Calculated properties

* pristine Ru(0001) slab, band of the C-H stretch of CH3 bonded to N (the lower in wavenumber of 2 such; 2 modes per cell) at the reacting site before the step SiMe3* → SiMe2* + Me* (earlier: SiMe3(NMe2) dissociates at its bond to NMe2), 1.0 nm² cell: rev-vdW-DF2 (remark: such values missed their lab check in r2SCAN+rVV10) harmonic band position averaged over modes with intensities as weights 2735 cm-1
* interstitial hydrogen near the GeO₂/Ge(110) heterointerface, 1.8 Å into the amorphous GeO2 from interface 2, bonded to 1 O at charge +1, bonded to 1 O at charge -1: TASK (remark: one site in one model; a metastable level in HSE06; the H stays a proton, with its electrons on the stack's own atoms; the same calculation in HSE06 missed its lab check) (0/-1) charge transition level above the Ge VBM 0.36 eV
* glassy WO₃, reaction W-O + NH3 → W-NH2 + H-O of one molecule with one W-O bond, at one 1.94 Å bond picked for a low transition state, with the attacked W bonded to 5 O, and the leaving O to 2 W at an angle of 105° to the bond: transition-state theory on r2SCAN+rVV10 (remark: not checked against measurements; a learned potential made the glass; other bonds change too; its cells are open ones, with large voids; may be several orders of magnitude too high; the search is unsure in glasses with a metal; no tunnelling or back reaction) log10 of the first-order rate constant in s⁻¹ at 25 °C for a molecule adjacent to the bond -4.4
* LuCu2 [Imma], (011) top surface, current in that plane and perpendicular to [100], single crystal with fully diffuse surfaces: r2SCAN + a Boltzmann size-effect model (remark: not checked against measurements; its bulk resistivity comes from a calculation that missed its lab check) square-wire resistivity at 295 K and 5 nm linewidth 52.5 μΩ-cm, square-wire resistivity at 295 K and 10 nm linewidth 38.3 μΩ-cm, square-wire resistivity at 295 K and 20 nm linewidth 30.9 μΩ-cm
* Si(110) with a monolayer of H (one on each outermost Si atom), etch step H2O2(g) → H2O (near the surface, with no covalent bond to it) + O (on the site's own Si and its neighbour Si), with the surface's Si-Si parted (the first reaction of H2O2 near the Si-Si back bond of (*Si)(*SiH)SiF2; once the site has reacted with 1 HF), 1.25 nm² cell: transition-state theory on RPBE//r2SCAN+rVV10 (remark: r2SCAN+rVV10 missed its lab check on barriers; another bond may react more easily) log10 of the reaction rate per free site in s⁻¹ from the gas phase at 1 Torr and 25 °C -6.3, log10 of the reaction rate per free site in s⁻¹ from the gas phase at 1 Torr and 250 °C -2.9, log10 of the reaction rate per free site in s⁻¹ from the gas phase at 1 Torr and 600 °C -0.9
* amorphous In-Ga-Zn-O (In:Ga:Zn = 3:1:1), nearest metal to an H on metal at an O vacancy holding one H (charge +1): r2SCAN (remark: such values missed their lab check, which had only other elements; a learned potential made the glass; some sites include a lasting rearrangement of the glass) mean magnitude of the ¹¹⁵In quadrupolar coupling constant C_Q over 10 sites where that atom is In 199 MHz, minimum magnitude of the ¹¹⁵In quadrupolar coupling constant C_Q over 10 In sites 75 MHz, ¹¹⁵In C_Q magnitude (max. of 10 In sites) 360 MHz, site-to-site variation in the absolute ¹¹⁵In quadrupole coupling constant C_Q (1σ, 10 indium sites) 95 MHz, size of the quadrupole coupling C_Q of ¹¹⁵In, mean over the 6 sites where it's bonded to 4 O and 1 H 209 MHz, size of the quadrupole coupling C_Q of ¹¹⁵In, mean over the 4 sites where it's bonded to 5 O and 1 H 185 MHz
* HfSiO4 [I41/amd], N on O's site next to P on Si's site, charge 0, atom: Hf with 1 N at 2.11 Å and 7 O at 2.12 to 2.30 Å, 2.1 Å from the defect: r2SCAN ΔSCF (remark: such values missed their lab check, which had only other elements; the frozen core may make Hf's shifts 10 to 20% too large) ΔBE(Hf 4f) vs. defect-free bulk -0.42 eV, initial-state component of the hafnium 4f XPS chemical shift, referenced to the defect-free host -0.34 eV, final-state term of the Hf 4f CLS (referenced to the defect-free bulk) -0.08 eV
* (101) face of alpha-cristobalite SiO₂ with 2.4 O-bound trimethylsilyl groups and 2.4 OH groups per square nanometre, F atom (in F2Si; bonded to Si; one of 2 alike) of reacted SiF2 (turned into CH3F2Si (with CH3 from the slab, on Si)), coverage 0.61 per nm²: HSE06 ΔSCF on r2SCAN+rVV10 geometries (remark: its lab check passed, but had no case like this; one of several forms of this termination; other products may be lower) binding energy Eb of the fluorine 1s level with respect to the vacuum level of the surface without adsorbates (calibrated to one measured line) 691.27 eV
* F⁻ attack on a SiF₃-OSiH₃ cluster representing SiO₂ with Si–O bond rupture in aqueous medium, 4 further explicit waters, etchant at 1 mol/L, associative path: LC-ωPBE-D3(BJ)/SMD//B3LYP-D4 (remark: this method missed its lab check) Δ‡G at 25 °C (greatest increase from the reactants or any preceding local minimum) 32.6 kJ/mol, log10 of the Eyring rate constant per bond (s⁻¹) at 25 °C and 1 M etchant 7.1
* MFM capacitor at V = 0 (film: Pca21 Hf₀.₅Zr₀.₅O₂ (001), both electrodes: TiN (111) with Ti termination), 8 cation planes thick, ordered alloy, rock-salt TiN strained to fit the film, abrupt single-domain model, polarization counted from cubic fluorite, with Ru in place of the metal of the electrode's first plane at its top interface, polarized toward the top interface: TASK on r2SCAN+rVV10 geometries (remark: the same calculation in HSE06 missed its lab check) φBn at the interface where P points from the electrode into the film 1.43 eV, electron barrier Φe at the interface with positive bound polarization charge 3.08 eV, hole SBH at the interface on the tail side of the polarization vector 3.97 eV, φBp at the interface where P points from the film into the electrode 2.32 eV
* LuSi [Cmcm, No. 63], Luᵢ center: RPBE + transition-state theory with r2SCAN vibrations (remark: the same calculation in r2SCAN missed its lab check on diffusion in compounds; its lowest form is Lu on Si's site plus Si interstitial) log10(D_defect,c / cm² s⁻¹) at 300 °C -17.1
* Nb [Im-3m, No. 229], N atoms randomly occupying interstitial sites, 6.0 per 100 lattice sites, atoms at rest, averaged over directions: r2SCAN + Kubo-Greenwood on PBEsol geometries (remark: not checked against measurements) electrical resistivity in the T → 0 limit 28.3 μΩ-cm, residual electrical resistivity normalized by defect concentration 4.7 μΩ cm per % of sites
* AlN [P6₃mc, No. 186], Co substituting for Al at an a-type threading edge dislocation (TED), Burgers vector 1/3⟨11-20⟩, line along [0001], glide plane (1-100), core structure: 4 ring, one defect per 10.0 Å of line: r2SCAN (remark: not checked against measurements) charge transition level ε(+1/0) at the dislocation core, relative to the bulk VBM 0.71 eV, charge transition level ε(0/-1) at the dislocation core, relative to the bulk VBM 1.90 eV, (+1/0) transition level above the bulk valence band maximum for the defect in bulk material 0.55 eV, (0/-1) transition level above the bulk valence band maximum for the defect in bulk material 1.86 eV, (-1/-2) transition level above the bulk valence band maximum for the defect in bulk material 4.73 eV
* zinc-blende SiGe [F-43m], Se on Si's site, an ordered alloy, charge +1, spin 1/2, about Td symmetry, nucleus: Si with 4 Ge at 2.40 Å, 5.92 Å from the atom with the most spin, mean of 12 alike: PBEsol on HSE06 geometries Voronoi spin population of the atom 0.008 electrons
* single Sn adatom on the Ir(100) surface: RPBE (remark: the same calculation in r2SCAN+rVV10 missed its lab check on metal adatoms) adsorption energy relative to the free atom (negative = bound) -4.937 eV
* interstitial H near the interface of Al2O3 on cation-terminated In0.5Ga0.5As(001), 0.4 Å into the amorphous Al2O3 from interface 1, the upper cation-terminated (001) face of In0.5Ga0.5As against Al2O3, bonded to 1 O at charge +1, bonded to 1 In at charge -1: HISS (remark: one site in one model; one charge is only metastable; includes a wider rearrangement of the stack; the H stays a proton, with its electrons on the stack's own atoms; not converged with the cell's size; a charge may be bound only by the small cell; the same calculation in HSE06 missed its lab check) Fermi level position above the In₀.₅Ga₀.₅As VBM where the stable charge state changes between 0 and -1 0.94 eV
* pristine (0001) facet of Ti, ordered monolayer of the thiol C6H6S (R-SH → RS* + ½ H2, R = phenyl), 3.37 molecules per nm², 1 per cell: optB88-vdW on rev-vdW-DF2 geometries (remark: this kind of calculation missed its lab check; r2SCAN+rVV10's magnetism here may be an artefact; such changes were mostly too negative; noisy by about 0.05 eV; a ring has leant over, and binds through its carbons; without spin, though the layer may be magnetic) work function change upon coating -0.97 eV
* gaseous NsBu2, name: di-sec-butylaminyl radical: binary-encounter-Bethe (BEB) theory on G0W0 levels//ωB97X-D3(BJ) (remark: this method missed its lab check) peak total electron-impact ionisation cross-section 25.6 Å²
* single Ag adatom on the W(211) surface: r2SCAN+rVV10 (remark: this method missed its lab check on barriers; the program warned about an electronic state; the slab's magnetism may be an artefact) surface migration energy by the hopping mechanism, second easiest direction 0.696 eV
* zinc-blende SiC, Co(Si) center, 3C polytype, charge -2, spin 3/2, about Td symmetry, nucleus: C with 4 Si at 1.88 to 1.89 Å, 5.66 Å from the atom with the most spin, mean of 4 alike: HSE06 smallest-magnitude principal value of the ¹³C hyperfine tensor 0.29 MHz, intermediate-magnitude principal value of the ¹³C hyperfine tensor 0.29 MHz, principal ¹³C hyperfine coupling constant of largest magnitude 0.55 MHz, core-polarization contribution to the ¹³C isotropic hyperfine coupling constant 0.00 MHz
* a Ge dangling bond (backed by three Ge) with added OH near the interface of HfO2 on Ge(001), 0.4 Å into the Ge from interface 1, the upper (001) face of Ge against HfO2: HSE06 (remark: one site in one model; the passivant also bonds to other atoms) net spin moment, q = 0 0.00 μ_B
* HfO2 [Pca21], Al on Hf's site next to Sc on Hf's site, charge -1, spin 1/2, about C1 symmetry: DD-PBE0 on HSE06 geometries (remark: this charge is never the stable one; the electron may be partly the host's own) integrated spin density summed over all Al sites -0.01 electrons, integrated spin density summed over all Hf sites -0.01 electrons, integrated spin density summed over all O sites 1.02 electrons, integrated spin density summed over all Sc sites 0.00 electrons
* reaction Ti(N(CH3)2)3(Cp)* → Ti(cyclo[CCHCHCHCH])(N(CH3)2)3* + H* on Si-terminated C54-TiSi2(111): r2SCAN+rVV10//rev-vdW-DF2 (remark: the same calculation in rev-vdW-DF2 missed its lab check) reaction barrier measured from the adsorbed reactant 1.11 eV, transition-state energy relative to the gas-phase reactant -0.25 eV
* a free-standing (100) film of 8 cation layers cut from tetragonal (P42/nmc) Hf0.5Zr0.5O2, indexed on a 3.6 × 3.6 × 5.2 Å cell, Hf and Zr in alternate planes, with 1 × (O added as a peroxide) on each face per 37 Å² cell: PBEsol on r2SCAN+rVV10 geometries (remark: not checked against measurements; it may have no barrier to the lower form; only metastable) surface formation energy (mean of both faces, relative to the crystal and free O2 at 0 K) 1.50 J m-2, total energy referenced to the bulk monoclinic (P21/c) crystal and isolated O₂ molecules at T = 0 K 540.6 meV per cation, absolute value of the vacuum-level discontinuity across the film 0.03 eV